Formula; Symmetry; System; Method; Remark; ΔV per P atom vs. the undoped host [Å^3]
Ru; P6₃/mmc; ordered alloy formed by replacing 1 out of every 16 Ru atoms with P, neutral Ru15P cell of symmetry Pm; r²SCAN; good to about 1 Å³; -0.7